Crystal, Symmetry, Functional, Result
hexagonal gadolinium iridium boride (GdIr₃B₂), P6/mmm, r2SCAN, calculated density 15.55 g cm⁻³; signed distance to the hull of all other phases (positive above) 15 meV per atom; energy of cohesion 7.00 eV atom⁻¹; density of states at the Fermi energy 0.36 per eV per atom
monoclinic sodium cuprate(III), C2/m, "r²SCAN for the defects, against the other code's G0W0 band edges", p-type doping limit above the G0W0 VBM -0.05 eV; depth of the n-type pinning level below the G₀W₀ quasiparticle CBM -0.87 eV